DFT results

[r2SCAN+D3(BJ)-ATM] La2GeI2 (space group R-3m, #166), two-dimensional crystal, 2L (remark: doubtful): harmonic average of the effective mass of holes over crystal directions = 0.435 m0
[SevenNet-0 (machine-learned potential)] Ba2ZrSnO6 (space group I4/mmm, #139), sulfur atom occupying an oxygen lattice site (S_{O}), substituted fraction x = 1/18: substitutional energy = 3.3 eV